Calculated properties

[DFT-PBE] bcc chromium, (110) face, 10.0 Å thick layer (remark: doubtful): surface energy = 3.39 J/m²; vs experiment: Cr (bcc, Im-3m): mean surface energy = 2.2 J/m²
[EAM (force field)] Fe3PtNi2 in C2/m, (100) surface, 11.5 Å film: surface energy = 2.14 J/m²
[WC] MnP-type NiSi in Pnma, (001) surface, 11.2 Å film (remark: doubtful: it includes the strain energy of another functional's geometry): surface energy = 2.22 J/m²
[optB88-vdW] orthorhombic ZnHg4Te5 in Imm2, (100) face, 9.0 Å thick layer (remark: doubtful: it includes the strain energy of another functional's geometry): surface energy = 0.27 J/m²